First-principles data

| Compound | Symmetry | Theory | Result |
|---|---|---|---|
| CaCuZnGe2 | I-4m2 | r2SCAN | plasma frequency 4.89 eV; rms Fermi velocity 9.35 ×10⁵ m/s; resistivity times mean free path 19.6 ×10⁻¹⁶ Ω m²; lowest plasma frequency 4.21 eV; highest plasma frequency 5.20 eV; resistivity times mean free path along best axis 17.9 ×10⁻¹⁶ Ω m² |
| LaMg2Rh2 | I4/mmm | r2SCAN | mean Bader charge (La) 1.52 e; mean Bader charge (Mg) 1.46 e; mean Bader charge (Rh) -2.22 e |
| BaAgZn2 | Cmcm | r2SCAN | resistivity times mean free path along worst axis 34.5 ×10⁻¹⁶ Ω m² |
| NaHf2VF11 | C2/m | r2SCAN+U | magnetic moment 0.00 μB/atom |
| K8Sb2Te | Immm | r2SCAN+rVV10 | volume 39.2 Å³/atom |
| Sc2InC MAX phase | - | r2SCAN | wavelength (dip in reflectance) 420 nm; reflectance (dip in reflectance) 36 % |
| Cu2Ag3 | C2/m | r2SCAN | permittivity at 633 nm (ε1) -14; permittivity at 633 nm (ε2) 3.7 |
| KAuCl3 | P2_1/c | r2SCAN+rVV10 | mean Bader charge (K) 0.88 e; mean Bader charge (Au) 0.61 e; mean Bader charge (Cl) -0.50 e |